| formula | space group | functional | DOS(E_F) [per eV per atom] |
|---|---|---|---|
| rhombohedral Y3Ni2Ir7 | R-3m | r²SCAN | 0.84 |